compound, space group, system, method, remark, surface energy [J/m2]
SrAuSbSe3 (010) surface, "P21/m, no. 11", d_slab = 8.0 Å, DFT-HSE06, doubtful: it includes the strain energy of another functional's geometry, 0.06